Calculated properties

A Hf atom (bonded to 3 N and 5 C, and to 2 O of the surface) of intact adsorbed HfCp(NMe2)3 on bare monoclinic ZrO2(-111) (coverage 0.75 per nm²) was studied in PBEsol ΔSCF on r²SCAN+rVV10 geometries (remark: its lab check passed, but had no case like this; its calibration, in a metal, may not carry over; less sure for a transition metal in a compound), where its Hf 4f7/2 XPS binding energy referred to the vacuum level of the surface before adsorption and calibrated to a single measured peak equals 20.80 eV. Within r2SCAN, an In atom (bonded to 4 O and 1 H; to 5 O without the defect; 1.90 Å from the defect) at an O vacancy holding one H (charge +1; as H on metal; the missing O was bonded to 1 In and 3 Zn; nearest metals Zn at 1.8 Å, In at 2.1 Å, Zn at 2.3 Å, Zn at 2.5 Å and Zn at 3.6 Å) in In-Ga-Zn oxide (amorphous, 1:1:2 metal atomic ratio) (remark: such values missed their lab check, which had only other elements; a learned potential made the glass) is found to have a ¹¹⁵In NQCC (C_Q) of 171 MHz and an asymmetry ηQ of the quadrupole coupling tensor of 0.83. Within ωB97X-D3(BJ), the pre-reaction complex in the gas-phase reaction of Al(CH3)3 with Si(NH2)4 to give Al(NHSi(NH2)3)(CH3)2 and CH4 (singlet; second reactant: a molecular model of an amino group; surface modeled: silicon nitride) is found to have a H-C internuclear distance for the bond formed in going from reactants to products of 3.02 Å and a H-C Mayer bond order (bond formed by the reaction) of 0.00. Within RPBE//rev-vdW-DF2, the reaction NO* → N* + O* on Si-terminated Mo5Si3(110) (remark: not checked against measurements) is found to have a reaction energy E_rxn, non-interacting separate adsorbates of -2.61 eV.